Calculated properties

PtHF6 (C2/m)
functional: r2SCAN+rVV10
valence-band separation Ev1 − Ev2 within the VBM spin channel: 0.12 eV

RhSbS3 (Pnma)
functional: DFT (r2SCAN)
E_f: -0.48 eV per atom

CsTe2O6 (R-3m)
functional: DFT (r2SCAN)
DOS effective mass md* of the conduction band: 0.39 m0
effective density of states in the conduction band at 300 K: 6e+18 per cm³
CB1–CB2 separation: 1.83 eV
mh*: 0.72 m0
hole density-of-states effective mass: 4.6 m0
valence-band effective DOS at 300 K: 2.5e+20 per cm³

Zn2NbZr3 (P4/mmm)
functional: DFT (r2SCAN)
electronic DOS at the Fermi energy: 0.88 per eV per atom

Pt4Rh3Ru2 (C2/m)
functional: DFT (r2SCAN)
unscreened intraband plasma energy: 5.41 eV
minimum unscreened ħω_p over polarizations: 4.97 eV
Q_LSP (−ε′/ε″) at 633 nm: 0.90
fraction of incident sunlight absorbed by an opaque specimen: 18 %
visible light transmittance of a 10 nm film: 10 %
energy width ΔE of the hyperbolic window: 0.00 eV

FeMo5Nb6 (Immm)
functional: DFT (r2SCAN)
maximum sphere-projected spin moment: 2.19 Bohr magnetons

La5Co (C2/m)
functional: DFT (r2SCAN)
5d-projected electron count per La site in the occupied bands: 2.3
occupied La 5d band center relative to the Fermi level: -1.24 eV
4f-projected electron count per La site in the occupied bands: 0.1
occupied La 4f band center relative to the Fermi level: -1.00 eV
3d-projected electron count per Co site in the occupied bands: 7.9
occupied Co 3d band center relative to the Fermi level: -1.58 eV

NbGd2KO6 (C2/m)
functional: DFT (r2SCAN)
E_f: -3.26 eV per atom

RuGdSr2O6 (P21/c)
functional: DFT (r2SCAN)
maximum sphere-projected spin moment: 6.82 Bohr magnetons
energy difference E_non-AM − EAM between the most stable non-altermagnetic and altermagnetic orders: -0.4 meV per magnetic atom

K2Li2HfSe4 (C2/m)
functional: DFT (r2SCAN)
electron effective mass me* along the b direction: 0.22 m0
electron mass parallel to the c-axis: 0.86 m0

WMo3 (Fm-3m)
functional: DFT (r2SCAN)
imaginary part of the interband dielectric function at 3 eV: 25
imaginary part of the interband dielectric function at 5 eV: 28

Pt3Pd12Ir (P4/mmm)
functional: DFT (r2SCAN)
magnetic moment per atom: 0.24 μB/atom

AuFeLa2C (P4/mmm)
functional: DFT (r2SCAN)
imaginary part of the interband dielectric function at 3 eV: 7.5
imaginary part of the interband dielectric function at 5 eV: 7.8

CaNiMnO9P2 (Pnma)
functional: r2SCAN+U
E_f: -2.42 eV per atom

AgC2N3 (Pnma)
functional: r2SCAN+rVV10
ρ: 3.51 g/cc

Sn3Au2Ba2 (Cmcm)
functional: DFT (r2SCAN)
Ba 5d projected DOS at the Fermi level (states/eV per Ba atom): 0.35
Au 5d projected DOS at the Fermi level (states/eV per Au atom): 0.10
Sn 5s projected DOS at the Fermi level (states/eV per Sn atom): 0.031
Sn 5p projected DOS at the Fermi level (states/eV per Sn atom): 0.44